Simulation summary

Task: estimate the harmonic transition-state theory on rev-vdW-DF2 result for the reaction Al(EtCp)(CH3)* → Al(CH3)* + (EtCp)* on Al/Ir-terminated IrAl(110) (remark: this method missed its lab check on barriers; an adsorbate's ring lies on the surface, and has nearly left its metal).
Answer: log10 of the forward rate constant in s⁻¹ (200 °C) 9.8, log10 of the forward rate constant in s⁻¹ (300 °C) 10.3 and log10 of the forward rate constant in s⁻¹ (400 °C) 10.7